## Zr5RuSb3 [P63/mcm], Ge substituting for Sb, 1 in 12
PET-MAD-S 1.6 (machine-learned potential) results
energy of substitution: 0.0 eV